According to HSE06 on r2SCAN geometries, a Zn atom (bonded to 4 O; 3.64 Å from the defect) at an O vacancy holding one H (charge -1; as H on metal; the missing O was bonded to 2 In and 2 Zn; nearest metals In at 1.6 Å, In at 1.9 Å, In at 2.5 Å, Zn at 2.5 Å and Zn at 2.8 Å) in amorphous multicomponent oxide with In, Ga and Zn cations in a mole ratio of 5:1:6 (remark: such values missed their lab check; a learned potential made the glass; it may ionize in a larger cell; metals trap two of the electrons, and in HSE06 such forms are almost never as stable as charge +1; includes a lasting rearrangement of the glass) has a quadrupole coupling C_Q of ⁶⁷Zn of 14.3 MHz.

At the r2SCAN-D4/SMD//B3LYP-D4 level, the wet-etch step in which H3PO4 and H3O⁺ in water jointly break the Si-O bond of the SiO2 cluster model Si(OH)3-OSiH3 (1 M pre-complexed etchant, +3 explicit H2O, associative route) (remark: this method missed its lab check) shows a Gibbs energy of the product complex relative to the separated reactants (25 °C) of 22.7 kJ/mol.

At the PBE0-D3(BJ) level, the gas-phase reaction WCl5(OMe2) → WCl5 + Me2O shows a W-O distance to the leaving ligand in the reactant of 2.190 Å, a total Wiberg-Mayer bond order to the leaving ligand of 0.33, a relaxed force constant of the bond that breaks of 104 N/m, a Bader charge on the leaving ligand in the reactant of 0.10 e and an electronic dissociation energy to unrelaxed fragments of 147 kJ/mol.

According to transition-state theory on r2SCAN+rVV10, bis(cyclopentadienyl)ruthenium adsorbed on a full inhibitor layer of pyridine (bound by pyridine → pyridine*; 2.5 per nm²), less one molecule per cell, on Ru (0001), bare (supercell area 1.57 nm², p_gas = 10 Pa) (remark: not checked against measurements; with estimated vibrations) has a log10 of the equilibrium fractional coverage by the intact molecule, ignoring reactions (250 °C) of -4.5.

At the dielectric-dependent range-separated hybrid r2SCAN level, interstitial O inside the layer in free-standing monolayer 2H-MoTe2 (remark: a charge is only barely stable) shows a most stable charge with Fermi level in mid gap of 0.00 e, a highest stable charge of 1 e and a lowest stable charge of -1 e.

At the r2SCAN meta-GGA level, a Zn atom (bonded to 4 O; 3.66 Å from the defect) at an O vacancy holding one H (charge +1; as H on metal; the missing O was bonded to 1 In, 1 Ga and 1 Zn; nearest metals Zn at 1.8 Å, In at 2.2 Å, Ga at 2.7 Å, Zn at 3.3 Å and Zn at 3.7 Å) in amorphous multicomponent oxide with In, Ga and Zn cations in a mole ratio of 1:3:2 (remark: such values missed their lab check; a learned potential made the glass) shows a quadrupole coupling C_Q of ⁶⁷Zn of 18.8 MHz and a field-gradient asymmetry η of 0.44.

According to B2GP-PLYP-D3(BJ)//ωB97X-D3(BJ), the gas-phase dissociative electron attachment e⁻ + SiH3(hmds) → SiH3⁻ + hmds (hmds: bis(trimethylsilyl)amido) (remark: not checked against measurements) has a thermochemical threshold energy at 0 K of 3.39 eV.

At the rev-vdW-DF2 level, CH3C(O)2CHC(CH2)O adsorbed on Mo(110) shows a net Bader charge on the adsorbate of -2.29 e, a work function change on adsorption (one adsorbate per 1.12 nm²) of -0.70 eV and a highest harmonic wavenumber of the adsorbate of 3052 cm-1.

At the r2SCAN meta-GGA level, an O atom (bonded to 3 Ga; 3.12 Å from the defect) at interstitial H (charge -1; as a hydroxyl; nearest metals Ga at 2.4 Å, Zn at 2.6 Å, Zn at 2.6 Å, In at 2.8 Å and Ga at 2.9 Å) in amorphous In-Ga-Zn oxide (In:Ga:Zn = 2:2:1) (remark: not checked against measurements; a learned potential made the glass; it may ionize in a larger cell; metals trap two of the electrons, and in HSE06 such forms are almost never as stable as charge +1; without the cell's charged background, about 0.2 eV higher per unit of positive charge; with the core hole its sign may differ) shows an initial-state O 1s binding-energy shift (relative to its element's mean in the defect-free film) of 0.81 eV and an initial-state O 1s binding-energy shift (relative to the same atom without the defect) of -0.08 eV.

At the r2SCAN+rVV10 level, antipolar ZrO2, orthorhombic, SG 61 (Pbca) (at the equilibrium lattice parameters) shows an effective coordination number of Zr of 6.8, a mean bond length of Zr of 2.150 Å, an effective coordination number of O of 3.5 and a mean bond length of O of 2.148 Å.

According to vdW-DF2, HCHO adsorbed on the clean Ir(111) surface (coverage 0.98 per nm², reacted: split into CHO (on Ir) and H (on Ir), 1 C-H bond opened) (remark: the same calculation in r2SCAN+rVV10 missed its lab check; other products may be lower) has a reactive adsorption energy from the gas (negative if exothermic) of -0.89 eV.

At the PBE0-D3(BJ) on r2SCAN+rVV10 geometries level, one He atom in Si32P4O74 model of phosphosilicate glass with one phosphorus atom per eight silicon atoms (remark: not checked against measurements; the glass is a bond-switching model) shows a barrier to permeation (highest point of the easiest path through the glass, relative to the free gas, median over 5 cells) of 0.18 eV and a barrier to diffusion (highest point of the easiest path through the glass, relative to the lowest site, median over 5 cells) of 0.23 eV.